First-principles data

[GGA-PBE] TiTa2NbN4 (titanium tantalum niobium nitride) (P2/m, #10), at p = 6 GPa: calculated electronic band gap = 0.00 eV
[GGA-PBE] B2CuNaTe4 (I422, #97), at p = 4 GPa: calculated electronic band gap = 0.00 eV
[r²SCAN] HfTaN2 (P-6m2), +1.5% uniaxial strain along [0001]: calculated electronic band gap = 0.00 eV
[PBE+D3] rutile SnO2 (P42/mnm): calculated electronic band gap = 0.39 eV; vs experiment: band gap 3.6 eV (tetragonal)
[HSE06@PBE] Ge3Se3SnTe (Pm, #6): calculated electronic band gap = 0.76 eV
[GW (G0W0@PBE)] As2Te2S (R3m): calculated electronic band gap = 0.36 eV
[HSE06@PBE] Ge4SeTe3 (C2/m, #12): calculated electronic band gap = 0.57 eV
[GGA-PBE] GePd3Si2Ti3 (P-62m, #189), biaxially strained by -3.6% in the (0001) plane: calculated electronic band gap = 0.00 eV
[r²SCAN] wurtzite GaBi (P63mc), at 2 GPa: calculated electronic band gap = 0.00 eV
[GGA-PBE] GeO2Sn, nanosheet: calculated electronic band gap = 2.61 eV
[mBJ] wurtzite CdS (P63mc): calculated electronic band gap = 2.74 eV; vs experiment: band gap 2.42 eV (wurtzite, at Γ)
[HSE] BaAuInAs2 (P3m1), +3% uniaxial strain along [0001], other dimensions held: calculated electronic band gap = 0.00 eV